Computed values

r2SCAN+rVV10 run on cubic carbon dioxide [Fm-3m] finished: electronic density of states near the Fermi level (within about 0.2 eV) = 0.629 states/eV per atom, mean magnitude of the group velocity on the Fermi surface = 4.123 10⁵ m/s, E − E(Pa-3) = 3697 meV atom⁻¹